First-principles data

We ran r²SCAN+rVV10 on the reaction Ge-O + HF → Ge-F + H-O of one molecule with one Ge-O bond in amorphous GeO2 (at one 1.73 Å bond picked for a low transition state, with the attacked Ge bonded to 4 O, and the leaving O to 2 Ge at an angle of 130° to the bond, in the product) (remark: a learned potential made the glass; other bonds change too; the attacked bond doesn't fully break) and found that its attacked-Ge Bader charge is 2.52 e, its partial charge (Bader) on the leaving O is -1.31 e, its Bader charge on the F atom of the molecule is -0.78 e and its Bader charge on the transferred H atom is 0.70 e.